Simulation summary

Fe2MnAl [I4/mmm, no. 139] by r²SCAN → spectral width of the hyperbolic region 0.00 eV, C* value in CIELAB colour space 5, L* value 79.3, a* value 5, b* (yellowness/blueness) -1, minimum plasma energy over polarizations 1.74 eV
FeCoSi2 [P21] by r²SCAN → spectral width of the hyperbolic region 0.00 eV, C* value in CIELAB colour space 2, L* value 73, a* value -2, b* (yellowness/blueness) 0.0, planar-surface α_s 54 %
SrCu9Ge4 [I4/mcm] by r²SCAN → spectral width of the hyperbolic region 0.00 eV, C* value in CIELAB colour space 9, L* value 84, a* value -3, b* (yellowness/blueness) 8, minimum plasma energy over polarizations 3.20 eV
Cu4Au3Al [Immm, no. 71] by r²SCAN → spectral width of the hyperbolic region 0.00 eV, C* value in CIELAB colour space 16, L* value 84, a* value 7, b* (yellowness/blueness) 15, minimum plasma energy over polarizations 5.60 eV
Y2Te [I4/mmm, no. 139] by r2SCAN+rVV10 → spectral width of the hyperbolic region 0.00 eV, C* value in CIELAB colour space 9, L* value 74, a* value 3, b* (yellowness/blueness) 8.4, minimum plasma energy over polarizations 1.33 eV
Ta5W2 [R-3m, no. 166] by r²SCAN → spectral width of the hyperbolic region 0.00 eV, C* value in CIELAB colour space 1, L* value 76, a* value 0.00, b* (yellowness/blueness) 0.0, minimum plasma energy over polarizations 5.93 eV
MnFe4Ga [P-1] by r²SCAN → spectral width of the hyperbolic region 0.00 eV, C* value in CIELAB colour space 4, L* value 78, a* value 1, b* (yellowness/blueness) 4, minimum plasma energy over polarizations 4.18 eV
triclinic Mn4Al11 by r²SCAN → spectral width of the hyperbolic region 0.00 eV, C* value in CIELAB colour space 1, L* value 77, a* value 1, b* (yellowness/blueness) 0.0, minimum plasma energy over polarizations 1.90 eV
TaNb3In2C2 [P3m1, no. 156] by r²SCAN → spectral width of the hyperbolic region 0.00 eV, C* value in CIELAB colour space 5, L* value 74, a* value 2, b* (yellowness/blueness) -4, minimum plasma energy over polarizations 3.10 eV
Pr2Zn3Ge6 [Cmcm, no. 63] by r²SCAN → spectral width of the hyperbolic region 0.00 eV, C* value in CIELAB colour space 3, L* value 79, a* value 0.00, b* (yellowness/blueness) -3, minimum plasma energy over polarizations 1.73 eV
Mg8Pb [I4/mmm] by r²SCAN → spectral width of the hyperbolic region 0.00 eV, C* value in CIELAB colour space 0.0, L* value 95, a* value 0.00, b* (yellowness/blueness) 0.0, minimum plasma energy over polarizations 6.22 eV
Mn4GaAl5 [C2/m, no. 12] by r²SCAN → spectral width of the hyperbolic region 0.00 eV, C* value in CIELAB colour space 4, L* value 76.2, a* value 2, b* (yellowness/blueness) 4, minimum plasma energy over polarizations 2.87 eV